Simulation summary

Task: estimate the DFT (PBEsol) result for ordered Ta₀.₅Nb₀.₅W (space group F4̄3m).
Answer: unit-cell edge length a 6.411 angstrom, theoretical density 16.17 g/cm3, mean nearest-neighbor separation 2.776 angstrom, shortest bond length from Nb to its first coordination sphere 2.776 angstrom and longest Nb–neighbour distance in the first coordination sphere 2.776 angstrom

Task: estimate the r2SCAN meta-GGA result for C1 Hf2 N2 V1 (space group Imm2) ((010) biaxial strain, ε = -4.5%) (remark: not the ground state; doubtful).
Answer: unit-cell edge length a 2.998 angstrom, cell length b 4.557 angstrom, c 8.974 angstrom, theoretical density 12.14 g/cm3, mean nearest-neighbor separation 2.086 angstrom and shortest bond length from Hf to its first coordination sphere 2.110 angstrom